Simulation summary

| crystal | space group | system | theory | remark | result |
|---|---|---|---|---|---|
| Pd$_{13}$Tl$_9$ | P-3m1, #164 | neutral point defect V$_{\mathrm{Pd}}$ (site 3 of 4), supercell size: 44 atoms, chemical potential limit: Tl-rich | HSE06 | doubtful: it includes the strain energy of another functional's geometry | energy of formation 0.62 eV |
| Na$_2$MnTeO$_6$ | R3, #146 | point defect N$_{\mathrm{O}}$ (3-fold site), on 1 of 24 sublattice sites | r²SCAN+rVV10 | doubtful | net μ$_{spin}$ per cell 11 Bohr magnetons; largest local magnetic moment (spin contribution) 2.640 Bohr magnetons |
| beta-LiVPO$_5$ | - | - | PBEsol+U | - | largest local magnetic moment (spin contribution) 1.032 Bohr magnetons |
| V$_4$Al$_5$ | I4/mmm, #139 | - | r²SCAN+rVV10 | - | mean atomic volume 14.2 Å³ per atom |
| BaCo$_2$B$_2$ | I4/mmm, #139 | - | HSE06 | - | density of states within about 0.2 eV of the Fermi energy 0.220 states/eV per atom |
| LaRh$_2$PtB | P2/m, #10 | point defect Y$_{\mathrm{La}}$, on 1 of 6 sublattice sites | r²SCAN | - | substitution energy -0.52 eV |
| TaNb5Mo6 | Immm | (001) surface, 20.3 Å film | vdW-DF3-opt1 | - | density of states within about 0.2 eV of the Fermi energy 0.744 states/eV per atom |
| MgZn$_2$SSe$_2$ | Imm2, #44 | (100) surface, 9.9 Å thick film | HSE06 | - | average nearest-neighbor distance 2.395 Å; film thickness measured between the outermost atomic centers 8.491 Å; minimum nearest-neighbour distance 2.294 Å |